## VSn4 (space group I-42m)
r²SCAN results
remark: doubtful
formation energy per atom: 0.02 eV atom⁻¹

## Sc2Co2Al (space group Immm)
r²SCAN results
formation energy per atom: -0.38 eV atom⁻¹

## WMoPt2 (space group P4/mmm)
GGA-PBEsol results
formation energy per atom: -0.25 eV atom⁻¹

## MgRh2CoC (space group P4/mmm)
r²SCAN results
formation energy per atom: -0.21 eV atom⁻¹

## Mg2HgZnTe4 (space group Pm)
r²SCAN results
formation energy per atom: -0.70 eV atom⁻¹

## PNO2F6 (space group C2/m)
DFT-LDA results
formation energy per atom: -2.08 eV atom⁻¹

## C14H4Se12 (space group P-1)
rVV10 results
formation energy per atom: 0.46 eV atom⁻¹

## Ta3Ru4Cu (space group Pmmm)
GGA-PBEsol results
formation energy per atom: -0.28 eV atom⁻¹

## CdHg2Zn3Se6 (space group Pmm2)
WC results
remark: doubtful: it includes the strain energy of another functional's geometry
formation energy per atom: -0.46 eV atom⁻¹

## SrSnSe2 (space group Pmc21)
vdW-DF results
formation energy per atom: -1.45 eV atom⁻¹

## WTi8 (space group I4/mmm)
r²SCAN results
formation energy per atom: 0.09 eV atom⁻¹

## TiAgCo2 (space group P4/mmm)
r²SCAN results
remark: doubtful
formation energy per atom: 0.07 eV atom⁻¹

## Bi2AsTe (space group R-3m)
optB86b-vdW results
remark: doubtful: it includes the strain energy of another functional's geometry
formation energy per atom: -0.05 eV atom⁻¹

## V7Si (space group I4/mmm)
r²SCAN results
formation energy per atom: -0.19 eV atom⁻¹

## Mn2IrAl2B2 (space group Cmmm)
SevenNet-0 (machine-learned potential) results
remark: doubtful: it relaxed to a cell whose proportions differ from the given one's by over 8%
formation energy per atom: -0.69 eV atom⁻¹

## MoCu8 (space group I4/mmm)
r²SCAN results
remark: doubtful: it includes the strain energy of another functional's geometry
formation energy per atom: 0.17 eV atom⁻¹

## CuP2CrSe6 (space group C2)
HSE results
remark: doubtful: it includes the strain energy of another functional's geometry
formation energy per atom: -0.37 eV atom⁻¹

## Cd2HgSe3 (space group I4/mmm)
DFT-LDA results
remark: doubtful: it includes the strain energy of another functional's geometry
formation energy per atom: -0.32 eV atom⁻¹

## CuScSeTe (space group R3m)
GGA-PBEsol results
formation energy per atom: -0.74 eV atom⁻¹

## Zr4CuAl (space group P4/mmm)
PET-OMat-S (machine-learned potential) results
formation energy per atom: -0.20 eV atom⁻¹

## Ir7Al3 (space group C2/m)
DFT-LDA results
remark: doubtful: it includes the strain energy of another functional's geometry
formation energy per atom: -0.49 eV atom⁻¹

## Pt7Ni (space group Fm-3m), spins ferromagnetic
AM05 results
formation energy per atom: -0.03 eV atom⁻¹

## Mn2V3Pt2Ni3 (space group P4/mmm)
GGA-PBEsol results
formation energy per atom: -0.19 eV atom⁻¹

## ZrTiCoIn (space group P4mm)
GGA-PBEsol results
formation energy per atom: -0.30 eV atom⁻¹

## SnMo3SSe7 (space group Pm)
DFT-LDA results
remark: doubtful: it includes the strain energy of another functional's geometry
formation energy per atom: -0.46 eV atom⁻¹

## IrNi3Au6Al2 (space group P3m1)
BEEF-vdW results
formation energy per atom: -0.02 eV atom⁻¹

## CdGa2 (space group I4/mmm)
HSE results
remark: doubtful: it relaxed to a cell whose proportions differ from the given one's by over 8%
formation energy per atom: 0.07 eV atom⁻¹

## SrRuCuZn (space group R3m)
GGA-PBEsol results
formation energy per atom: 0.09 eV atom⁻¹

## Mg3YLu2Pd2Au (space group Amm2)
TM results
remark: doubtful: it includes the strain energy of another functional's geometry
formation energy per atom: -0.57 eV atom⁻¹

## NiGeOS (space group P4/nmm)
r²SCAN results
remark: doubtful: it includes the strain energy of another functional's geometry
formation energy per atom: -0.57 eV atom⁻¹

## C5H4N2S2 (space group P21/m)
r²SCAN+D3(BJ) results
formation energy per atom: 0.04 eV atom⁻¹

## Hf3Nb2C3N2 (space group I4/mmm)
N12 results
formation energy per atom: -1.15 eV atom⁻¹